Simulation summary

Within PET-OMat-S (machine-learned potential), YCo2As2 [I4/mmm] is found to have a formation energy of -0.70 eV/atom. Pb2Cd3SnTe6 [P3m1] was studied in r²SCAN, where its density equals 7.317 g/cm³, its mean distance to the nearest neighbour equals 3.123 Å, its lattice constant a equals 4.440 Å, its lattice constant c equals 21.75 Å and its mean distance from the Te site to its 6 nearest neighbours equals 3.141 Å. SnZnS2 [P63mc] was studied in MVS, where its hole mass (harmonic mean over directions) equals 0.630 m_e. TaNb6WC4 [P3m1] ((0001) in-plane biaxial strain of +0.5%) was studied in GGA-PBEsol, where its density of states within about 0.4 eV of the Fermi level equals 0.453 states/eV per atom, its energy relative to the unstrained cell equals 1.183 meV/atom and its mean in-plane stress, positive in tension equals 2.577 GPa. Within PET-OMat-S (machine-learned potential), Sc4CoCu2Ga [R-3m] ((10-10) in-plane biaxial strain of -2.4%) is found to have an energy relative to the unstrained cell of 9.189 meV/atom and a mean in-plane stress, positive in tension of -3.608 GPa. Nb2CrMn [Fm-3m] was studied in r²SCAN, where its volume equals 14.4 Å³/atom. Ca2LaPt2PdCd3 [Amm2] was studied in r²SCAN, where its bulk modulus equals 76 GPa. ordered LaTa0.5Nb0.5O4 [C2] was studied in GGA-PBEsol, where its volume equals 13.5 Å³/atom. CoCuAl [P3m1] was studied in EAM (force field), where its lowest optical phonon at the zone centre (negative if imaginary) equals 51.65 cm⁻¹. Within r2SCAN-L, HfTa2SiC4 [R3m] (remark: doubtful: the average over energy may be far from the value at the Fermi level itself, and can even change the other way) is found to have a density of states within about 0.2 eV of the Fermi level of 0.177 states/eV per atom. infinite-layer LaNiO2 (P = 15 GPa) was studied in WC, where its magnetic moment equals 0.01 μB/atom. Mn5Ir4 [I4/mmm] was studied in GGA-PBEsol (remark: not the ground state; doubtful), where its lattice constant a equals 7.919 Å, its lattice constant c equals 3.669 Å, its density equals 15.06 g/cm³, its mean distance to the nearest neighbour equals 2.586 Å, its shortest distance from Ir to its first shell of neighbours equals 2.589 Å and its longest distance from Ir to its first shell of neighbours equals 2.655 Å.